Computed values

With PBE0-D3(BJ) on r2SCAN+rVV10 geometries, we obtain for the reaction Ti-O + HCl → Ti-Cl + H-O of one molecule with one Ti-O bond in vitreous TiO2 (one bond chosen as representative, 2.02 Å long, coordination 6 O at the attacked Ti and 3 Ti at the leaving O, angles to the bond at that O 101° and 138°) (remark: a learned potential made the glass) a theoretical E_g(Γ) before the molecule arrives of 4.96 eV.

With PBEsol on r2SCAN geometries, we obtain for Ga on Ti's site in TiB2 (space group P6/mmm) (remark: not checked against measurements; may not be converged with the cell's size) a solution energy of Ga relative to bulk Ga and bulk Ti of 5.51 eV.

With r2SCAN on r2SCAN+rVV10 geometries, we obtain for a Mg atom (in C5H5Mg; bonded to 5 C, and to 3 N of the surface) of the adsorbed product of the step N-H* + MgCp2 → N-Mg(C5H5)* + CpH on TiN(111) with a complete NH monolayer at the would-be N positions (surface concentration Γ = 1.08 nm⁻²) (remark: an idealized termination; the product may have lower forms) an initial-state Bader charge of Mg (no core hole) of 1.65 e, a final-state partial charge on Mg from Bader analysis, including the charge of the core hole of 2.14 e and a number of electrons gained by the adsorbate on core-hole formation from Bader analysis, which overestimates the charge transfer of 0.42.

With DD-PBE0 on HSE06 geometries, we obtain for Ca on Ga's site next to Sn on Ga's site in β-Ga2O3 (space group C2/m) (charge +1, spin 1/2, on the Ga site with 6 O at a mean 2.00 Å and the Ga site with 6 O at a mean 2.00 Å, about C1 symmetry, nucleus: Ga with 6 O at 1.93 to 2.06 Å, 2.06 Å from the atom with the most spin) (remark: the isotropic part lacks core polarization) a ⁶⁹Ga isotropic hyperfine coupling of -44.7 MHz and a dipolar hyperfine coupling T(⁶⁹Ga) (A∥ = A_iso + 2T) of -0.56 MHz.